Calculated properties

Crystal & Space group & Case & Method & Remark & Result \\
\hline
ScGe2TaO8 & I-4 & neutral Ta-on-Ge antisite (site 1 of 2), 24-atom cell & HSE & - & mean outward NN displacement Δr around the defect 0.096 angstrom; greatest distance moved by any host atom 0.199 angstrom \\
tetragonal RuPdGa$_{2}$ & P4/mmm & - & PET-MAD-S 1.6 (machine-learned potential) & without LO-TO splitting & maximum zone-center phonon frequency (no LO-TO splitting) 240 cm⁻¹ \\
rhombohedral Ti$_{3}$Ni$_{4}$ & R-3 & tantalum at the nickel position (14-fold site), 1 in every 16 substituted & AM05 & - & average DOS within approximately ±0.4 eV of the Fermi level 1.016 states/eV per atom \\
Ag7Cu2 & P-1 & (100) surface, 4.8 Å film & GGA-PBEsol & doubtful: a label or description may not fit the structure that was computed & E$_{surf}$ 1.3 J m⁻² \\
rock-salt PbSe & Fm-3m & palladium at the lead position, 1 in every 16 substituted & r2SCAN+rVV10 & - & substitutional energy 2.2 eV \\
Y2RhAl8 & P4/mmm & - & rev-vdW-DF2 & doubtful: it includes the strain energy of another functional's geometry & heat of formation -0.6 eV/atom \\
triclinic Ga$_{14}$Se$_{7}$Bi$_{2}$Te$_{12}$ & P1 & well-separated dopants & HSE & - & theoretical largest energy gap near the Fermi level 1.263 eV; theoretical energy separation between the highest filled and lowest empty states 0.000 eV \\
hexagonal VSe$_{2}$ & P-6m2 & sheet, 2L & SCAN+rVV10 & - & CBM depth below vacuum 5.3 eV \\
ScCoPtGa & F-43m & - & WC & - & net magnetization 0.2 μB/atom \\
AcCN2F & P21/m & (010) surface, 6.2 Å film & HSE & - & ionization energy 5.6 eV \\
trigonal Sr$_{2}$In & P31m & mercury at the indium position (6-fold site), 1 in every 9 substituted & vdW-DF2 & - & average DOS within approximately ±0.4 eV of the Fermi level 0.954 states/eV per atom \\
Au6CuIn2 & P42/mnm & (001) surface, 6.0 Å film & GGA-PBEsol & - & E$_{surf}$ 1.1 J m⁻² \\
Ni3Ti-type TiPd$_{3}$ & - & antimony at the palladium position (site 2 of 2), 1 in every 36 substituted & r²SCAN & - & cell length a 5.521 angstrom; unit cell dimension c 9.069 angstrom; ⟨d$_{NN}$⟩ (dopant site, 12-fold coordination) 2.825 angstrom; relative change in mean atomic volume 1.213 % \\
orthorhombic YBiO$_{2}$Se & Cmcm & - & GGA-PBEsol & - & bulk modulus K 85 GPa \\
FeB4 & Pnnm & (001) surface, 7.5 Å film & PET-OMat-S (machine-learned potential) & - & E$_{surf}$ 2.5 J m⁻² \\
rhombohedral Y$_{2}$Pd$_{6}$PS$_{7}$ & R3 & well-separated dopants & r²SCAN & doubtful & E(pair) − E(isolated defects) 0.007 eV \\